With HSE12, we obtain for GaVO4 [C2/m] a B0 of 142 GPa.
With MACE-MPA-0 (machine-learned potential), we obtain for Cu₄HfHg [F4̄3m, No. 216] a B0 of 131 GPa.
Calculations on C₂Hf₂NbTi [Pm, No. 6] with DFT (PBEsol) yield a B0 of 163 GPa.
With SevenNet-0 (machine-learned potential), we obtain for CaY2Cu [P4/mmm] a B0 of 39 GPa.
Calculations on AsGa₄P₂Sb [P3m1, No. 156] with GFN1-xTB (tight binding) yield a B0 of 62 GPa.
Calculations on Mn₂Ta₃ [R3̄m, No. 166] with DFT (PBEsol) yield a B0 of 237 GPa.
Calculations on MgSe₅Sn₄ [C2/m, No. 12] with SevenNet-l3i5 (machine-learned potential) yield a B0 of 47 GPa.
With DFT (PBEsol), we obtain for CoV₂ [Fmmm, No. 69] a B0 of 226 GPa.
Calculations on Ca₂GeO₄ (dicalcium germanate) [Fddd, No. 70] with PET-OMat-S (machine-learned potential) yield a B0 of 90 GPa.
With DFT (PBEsol), we obtain for BaCuSbSn [Cmcm, No. 63] a B0 of 54 GPa.
Calculations on BeS₃Zn₂ [Imm2, No. 44] with DFT (PBEsol) yield a B0 of 85 GPa.
With MACE-MPA-0 (machine-learned potential), we obtain for LiCdInSe3 [Cm] a B0 of 32 GPa.